{"compound": "monoclinic CsO2Cl", "space_group": "C2/c", "method": "DFT-HSE06", "formation energy per atom [eV atom⁻¹]": -0.65}
{"compound": "ScZrV2As2", "space_group": "I4mm", "method": "DFT-PBEsol", "formation energy per atom [eV atom⁻¹]": -0.95}